Gd2SiWO8 (I-4)
functional: PET-OMat-S (machine-learned potential)
remark: without LO-TO splitting
highest zone-center phonon: 859 cm-1

ordered Mg0.5Hg0.5Te (R3m)
functional: PBEsol
remark: without LO-TO splitting
highest zone-center phonon: 243 cm-1